At the r2SCAN level, K3TbP2O8 (P2_1/m) shows a G-modulus of 34.0 GPa, an E-modulus of 86.0 GPa, a Poisson's ratio (μ) of 0.27, a density of 3.98 g/cm3, a K of 59.2 GPa and a universal anisotropy of 0.43.

At the r2SCAN level, Ti5Ga2Sb (I4/mcm) shows a size of the Sb NMR quadrupolar coupling CQ of 50.0 MHz and a highest Sb NQR frequency of 14.9 MHz.

According to r2SCAN, AlAu2La (Pnma) has a lanthanum 5d occupation number per atom of 2.2, a barycentre of the filled part of the La 5d band referenced to the Fermi energy of -2.67 eV, a lanthanum 4f occupation number per atom of 0.2, a barycentre of the filled part of the La 4f band referenced to the Fermi energy of -2.33 eV, a gold 5d occupation number per atom of 9.6 and a barycentre of the filled part of the Au 5d band referenced to the Fermi energy of -5.06 eV.

At the r2SCAN level, iridium-193 Mössbauer spectra of InIr2Mg4Si (P-6m2) shows an average isomer shift relative to Ir metal of 0.35 mm/s.

At the r2SCAN+rVV10 level, C11H6Fe3N2O8S2 (P-1) shows a mean Fe Bader volume of 9.3 Å³, a mean C Bader volume of 9.4 Å³, a mean O Bader volume of 19.4 Å³, a mean N Bader volume of 14.5 Å³, a mean H Bader volume of 5.3 Å³ and a mean S Bader volume of 24.8 Å³.

According to r2SCAN, Cu2AsS3 (Cmc21) (remark: metallic, and in good metals electrons carry most of the heat) has a B/G of 3.56, a vl of 4.49 km/s, a shear wave velocity of 2.03 km/s, an average speed of sound of 2.29 km/s, a θD of 252 K and a minimum lattice thermal conductivity of 0.65 W m-1 K-1.

At the r2SCAN level, PrRbHP3O10 (P-1) shows a splitting of the top two valence bands of 0.09 eV.

According to r2SCAN+rVV10, C10H14BrN3O2 (Cc) has a splitting of the top two valence bands of 0.00 eV.

According to r2SCAN, Ga3PdLa (I-4m2) has an optical absorption per unit volume of a small spherical particle in water between 400 and 700 nm of 17 μm²/μm³ and an optical absorption per unit volume of a small spherical particle in water between 700 and 1350 nm of 6.4 μm²/μm³.

According to r2SCAN shifted to the HSE06 gap, NpPbCa2O6 (R3) has a direct absorption onset at α = 1 μm⁻¹ of 3.17 eV, a calculated absorption edge offset above Eg of 0.00 eV, a direct absorption onset at α = 10 μm⁻¹ of 3.37 eV, an absorption coefficient at 589 nm from direct transitions of 0.00 per μm and an ideal solar cell efficiency for a 0.5 μm thick absorber with direct absorption only of 3.0 %.

According to r2SCAN, BiAu3Ba2 (Fmmm) has a bismuth 6p occupation number per atom of 4.3 and a barycentre of the filled part of the Bi 6p band referenced to the Fermi energy of -2.21 eV.

According to r2SCAN, Mn5Co3 (Cmmm) has an imaginary dielectric function ε2 (interband only) at 0.5 eV of 49, an imaginary dielectric function ε2 (interband only) at 0.75 eV of 37, an imaginary dielectric function ε2 (interband only) at 1 eV of 37, an imaginary dielectric function ε2 (interband only) at 1.25 eV of 35, an imaginary dielectric function ε2 (interband only) at 1.5 eV of 37 and an imaginary dielectric function ε2 (interband only) at 2 eV of 22.

According to r2SCAN+rVV10, C14H13CoNO7 (P-1) has a compression modulus of 20 GPa.

According to r2SCAN+rVV10, C16H10F2O3 (P-1) has a fluorine 2p occupation number per atom of 5.2 and a centre of gravity of the occupied F 2p states with respect to the top of the valence band of -6.18 eV.

According to r2SCAN, the 57Fe Mössbauer spectrum of Nb2Fe5SiB2 (P4/mbm) has a mean IS (rel. to alpha-iron) of -0.02 mm/s.

At the HSE06 level, Ag3Li4RbCl12 (Im-3) shows a calculated band gap of 0.00 eV.